Within r²SCAN on HSE06 geometries, Mg on Ti's site next to N on O's site in anatase TiO2 in I41/amd (charge 0, spin 1/2, about Cs symmetry, nucleus: Mg with 5 O at 1.95 to 2.09 Å, part of the defect, 2.71 Å from the atom with the most spin) (remark: the isotropic part lacks core polarization) is found to have a ²⁵Mg Fermi contact term a_iso of 0.01 MHz and a ²⁵Mg axial hyperfine parameter b (A∥ = a + 2b) of -0.14 MHz. N on O's site next to a vacancy of Mg in MgO in Fm-3m (charge -1, spin 1, about C2v symmetry, nucleus: Mg with 5 O at 2.03 to 2.15 Å and 1 N at 2.19 Å, 2.19 Å from the atom with the most spin, mean of 4 alike) was studied in HSE (remark: the isotropic part lacks core polarization), where its ²⁵Mg Fermi contact term a_iso equals 1.47 MHz and its ²⁵Mg axial hyperfine parameter b (A∥ = a + 2b) equals -0.56 MHz. Mg on In's site next to Zr on In's site in bixbyite In2O3 in Ia-3 (charge +1, spin 1/2, on the In site with 6 O at a mean 2.18 Å and the In site with 6 O at a mean 2.19 Å, about C1 symmetry, nucleus: Mg with 6 O at 2.12 to 2.20 Å, part of the defect, 2.19 Å from the atom with the most spin) was studied in DD-PBE0 on HSE06 geometries (remark: the isotropic part lacks core polarization), where its ²⁵Mg Fermi contact term a_iso equals 1.98 MHz and its ²⁵Mg axial hyperfine parameter b (A∥ = a + 2b) equals -0.22 MHz. Within PBEsol on HSE06 geometries, Si on the Ga site paired with Mg on the Ga site in β-gallia (charge +1, spin 1/2, on the Ga site with 4 O at a mean 1.84 Å and the Ga site with 6 O at a mean 2.00 Å, about C1 symmetry, nucleus: Mg with 6 O at 2.00 to 2.14 Å, part of the defect, 2.14 Å from the atom with the most spin) (remark: the isotropic part lacks core polarization) is found to have a ²⁵Mg Fermi contact term a_iso of 1.50 MHz and a ²⁵Mg axial hyperfine parameter b (A∥ = a + 2b) of -0.15 MHz.